Calculated properties

Q: What does r2SCAN give for a neutral Fe vacancy in FePdNi in I4mm (27-atom cell)?
A: The density of electronic states g(E) within roughly 0.4 eV on either side of the Fermi level is 0.721 states/eV per atom, the spin polarization near the Fermi level is -57.47 %, the total spin magnetic moment of the cell is 34.48 μ_B and the highest spin magnetic moment among all atomic sites is 3.302 μ_B.